- monoclinic YAlN2 (C2/m), on the lattice of YScN2: r²SCAN calculated band gap 1.60 eV
- tetragonal Cr5Ge3 (I4/mcm): r²SCAN calculated band gap 0.00 eV
- monoclinic Na2LaYS4 (P2/m), on the lattice of Na2LaYSe4: HSE calculated band gap 3.57 eV
- orthorhombic CuMoO4 (cupric molybdate) (Cmcm): GW (G0W0 from HSE06) calculated band gap 5.10 eV
- monoclinic Hf2S3Se (Cm): GW (G0W0 from HSE06) calculated band gap 2.49 eV
- monoclinic Na2HgSnSSe3 (Cm): PBEsol0 calculated band gap 1.87 eV
- orthorhombic Se (elemental selenium) (C2221), +1% uniaxial strain along [100]: HSE06+D3(BJ) calculated band gap 1.65 eV [experimental value: unstrained Se (P3121): band gap 1.79 eV]
- tetragonal Tl2NbO3F (I4mm): SCAN+rVV10 calculated band gap 2.18 eV
- triclinic C16H10O4S10 (P-1): TPSSh calculated band gap 1.32 eV
- tetragonal ScTiHf2Pd12 (I4/mmm), -0.5% uniaxial strain along [100]: GGA-PBEsol calculated band gap 0.00 eV
- tetragonal Ru2HfGe2 (I4/mmm): HSE calculated band gap 0.00 eV
- hexagonal TeS (P63mc): r²SCAN calculated band gap 0.00 eV
- Hg2Zn2S3Te (R3m), +0.5% biaxial strain in the (11-20) plane: HSE calculated band gap 0.00 eV
- Cr3GaC2 (P63/mmc): HSEsol calculated band gap 0.00 eV
- orthorhombic BaZn (Pnma): WC calculated band gap 0.00 eV
- tetragonal BaMgIn3 (I-4m2), at 2 GPa: GGA-PBEsol calculated band gap 0.00 eV
- rhombohedral KAgCl3 (R-3c): SCAN calculated band gap 0.00 eV
- trigonal TlNiAlF6 (P312), +2.4% biaxial strain in the (0001) plane: evGW@r2SCAN (remark: doubtful: the step to a band edge, which was taken from another method's bands, may not hold here) calculated band gap 9.65 eV
- rhombohedral Hf2GaN (R-3m): r²SCAN calculated band gap 0.00 eV
- orthorhombic Ba2LiAuIn4 (Amm2): HSEsol+SOC calculated band gap 0.00 eV
- tetragonal Ba2Y2O5 (P4/mmm): HSE calculated band gap 3.56 eV
- monoclinic CdSnSTe (P21/m), on the lattice of PbSnSTe: HSE calculated band gap 0.59 eV
- trigonal Hg3Zn5S7Se (P3m1): GGA-PBEsol calculated band gap 0.27 eV
- hexagonal CoN (cobalt mononitride) (P63mc): r²SCAN calculated band gap 0.00 eV
- rhombohedral ZnIn2Se4 (zinc indium selenide) (R3m): HSE06+D3(BJ) calculated band gap 0.73 eV [experimental value: ZnIn2Se4 (defect chalcopyrite, I-4): band gap 1.82 eV (photoelectric)]
- rhombohedral CdS (cadmium monosulfide) (R3m): revTPSS calculated band gap 1.29 eV [experimental value: CdS (P63mc): band gap 2.4 eV (295 K)]
- Ta4Mo2C3 (P3m1): DFT-LDA calculated band gap 0.00 eV
- tetragonal NiTa2O6 (nickel tantalate) (P42/mnm): mBJ calculated band gap 3.76 eV
- tetragonal Na2HfTaO6 (P4/mmm): LDA (VWN) calculated band gap 0.00 eV
- FeCo2Zn3 (Cmmm): r²SCAN calculated band gap 0.00 eV
- monoclinic Zn4TeSSe2 (Cm), +2.4% uniaxial strain along [010], other dimensions held: HSE06@PBE calculated band gap 1.79 eV
- trigonal YFeI (P-3m1), on the lattice of YGaI: HSE06+D3(BJ) calculated band gap 0.00 eV